Calculated properties

compound	symmetry	system	functional	result
As2 K1 Ta1	No. 122	-0.8% biaxial strain in the (001) plane	HSE06	lattice constant a 7.065 Å; lattice constant c 10.91 Å; density 4.513 g/cm³; mean distance to the nearest neighbour 2.676 Å; shortest distance from K to its first shell of neighbours 3.385 Å; longest distance from K to its first shell of neighbours 3.385 Å
Ga1 Hf1 Sc2	No. 123	-	r2SCAN	lattice constant a 3.231 Å; lattice constant c 8.038 Å; density 6.692 g/cm³; mean distance to the nearest neighbour 2.981 Å